Computed values

Within PBEsol with Hubbard-I f levels, Tm3As2S3 (I4/mmm, no. 139) is found to have a calculated gap in the Hubbard-I limit, where it is zero or a 4f level sets it of 0.00 eV.